Simulation summary

At the HSE06 + Boltzmann transport with a constant mean free path level, YAgPb (space group No. 189) (r2SCAN-optimized geometry) (remark: not checked against measurements) shows a transverse orbital magnetoresistance ratio averaged over three axes for field times mean free path of 100 T nm of 4.4 %, a transverse orbital magnetoresistance ratio averaged over three axes for field times mean free path of 1000 T nm of 130 %, an orbital LMR at B × MFP = 100 T nm (mean of three axes) of 1.2 % and an orbital LMR at B × MFP = 1000 T nm (mean of three axes) of 19 %. According to PBEsol + Boltzmann transport with a constant mean free path, ZrCuGe (space group No. 62) (r²SCAN geometry, b < a < c setting) (remark: not checked against measurements) has a transverse orbital magnetoresistance ratio averaged over three axes for field times mean free path of 100 T nm of 1.7 %, a transverse orbital magnetoresistance ratio averaged over three axes for field times mean free path of 1000 T nm of 45 %, an orbital LMR at B × MFP = 100 T nm (mean of three axes) of 1.1 % and an orbital LMR at B × MFP = 1000 T nm (mean of three axes) of 26 %.